First-principles data

Within the Bethe-Salpeter equation for an X-ray absorption spectrum (on r2SCAN's bands), Y2O2(O2) in C2/m (element: O, site: O2) is found to have a BSE absorption cross-section at the first O K-edge peak of 5.41 Mb.